DFT results

Within r2SCAN, vacancy-ordered double perovskite rubidium hexachlorozirconate (Fm3̄m, #225) (in the Rb₂TiCl₆ lattice) (remark: doubtful) is found to have a reciprocal of the direction-averaged inverse hole effective mass of 1.452 m₀. NaMgAs (P4/nmm) (+1% biaxial strain in the (001) plane) was studied in LDA, where its reciprocal of the direction-averaged inverse hole effective mass equals 0.254 m₀, its strain-induced change in total energy equals 0.971 meV/atom and its average in-plane stress (tensile positive) equals 0.735 GPa. GaB₂N₂P (P3m1, #156) (in the AlB₂N₂P lattice) was studied in PBE, where its reciprocal of the direction-averaged inverse hole effective mass equals 0.374 m₀. zinc-blende AlAs (F-43m) (-3% uniaxial strain along [111], other dimensions held) was studied in TASK, where its reciprocal of the direction-averaged inverse hole effective mass equals 0.308 m₀. Within GLLB-SC, wurtzite magnesium selenide (-2% biaxial strain parallel to (0001)) is found to have a reciprocal of the direction-averaged inverse hole effective mass of 0.719 m₀. Within r2SCAN, rubidium azide (RbN₃) (P4/mmm, #123) (at 4 GPa) (remark: doubtful) is found to have a reciprocal of the direction-averaged inverse hole effective mass of 1.854 m₀. MgGeO₂ (R3̄m, #166) was studied in PBEsol, where its reciprocal of the direction-averaged inverse hole effective mass equals 0.497 m₀, its Hill shear modulus equals 63.19 GPa, its Young's modulus (Voigt–Reuss–Hill average) equals 164.3 GPa, its single-crystal elastic constant C11 equals 213.2 GPa and its single-crystal elastic constant C12 equals 78.25 GPa. zinc-blende SiGe (F-43m) (+1% biaxial strain in the (001) plane) was studied in PBE, where its reciprocal of the direction-averaged inverse hole effective mass equals 0.139 m₀. AlB2N2P (I-4m2) (+1.2% biaxial strain in the (001) plane) was studied in PBE, where its reciprocal of the direction-averaged inverse hole effective mass equals 0.406 m₀, its strain-induced change in total energy equals 3.190 meV/atom and its average in-plane stress (tensile positive) equals 4.643 GPa. Within vdW-DF, AlB3N4 (P-43m) is found to have a reciprocal of the direction-averaged inverse hole effective mass of 0.666 m₀. In₂ScAlN₄ (R3m, #160) was studied in vdW-DF-cx, where its reciprocal of the direction-averaged inverse hole effective mass equals 0.704 m₀. rock-salt lithium fluoride was studied in PBEsol+D3(BJ) (remark: doubtful), where its reciprocal of the direction-averaged inverse hole effective mass equals 2.292 m₀. calcium carbide (CaC₂) (I4/mmm, #139) was studied in PBEsol (remark: doubtful), where its reciprocal of the direction-averaged inverse hole effective mass equals 2.216 m₀. Within mBJ, NaNCO (R3m, #160) (+1.5% biaxial strain parallel to (0001)) is found to have a reciprocal of the direction-averaged inverse hole effective mass of 3.402 m₀. AlInO₃ (R3m, #160) ((0001) biaxial strain, ε∥ = +2.4%, ε⊥ = 0) was studied in PW91 (remark: doubtful), where its reciprocal of the direction-averaged inverse hole effective mass equals 1.764 m₀. Within PBE+D3(BJ)+SOC, cubic cesium germanium bromide (Pm3̄m, #221) (remark: doubtful: the gap is so narrow that the bands may be inverted) is found to have a reciprocal of the direction-averaged inverse hole effective mass of 0.032 m₀. Within LDA, AlGaP₂ (P4̄m2, #115) is found to have a reciprocal of the direction-averaged inverse hole effective mass of 0.267 m₀. YTlTe₂ (R3̄m, #166) (in the KYTe₂ lattice) was studied in PBEsol, where its reciprocal of the direction-averaged inverse hole effective mass equals 0.194 m₀. antifluorite sodium selenide (at 1 GPa) was studied in PBE (remark: doubtful), where its reciprocal of the direction-averaged inverse hole effective mass equals 0.764 m₀. sinoite (disilicon dinitride oxide) (at 8 GPa) was studied in PBE+D3(BJ), where its reciprocal of the direction-averaged inverse hole effective mass equals 1.477 m₀. antifluorite Rb2S (Fm-3m) (+2.25% uniaxial strain along [001]) was studied in PBE+D4 (remark: doubtful), where its reciprocal of the direction-averaged inverse hole effective mass equals 2.687 m₀. orthorhombic barium bromide was studied in PBEsol (remark: doubtful), where its reciprocal of the direction-averaged inverse hole effective mass equals 0.878 m₀. When unstrained GaAs (zinc blende, F-43m) is measured, the hole mass is 0.5 m_e. Within PBE+D3, zinc-blende gallium arsenide (applied [110]–[001] shear of +0.75%) (remark: doubtful: the gap is so narrow that the bands may be inverted) is found to have a reciprocal of the direction-averaged inverse hole effective mass of 0.048 m₀. ZnMgSe₂ (P3m1, #156) was studied in PBE, where its reciprocal of the direction-averaged inverse hole effective mass equals 0.344 m₀.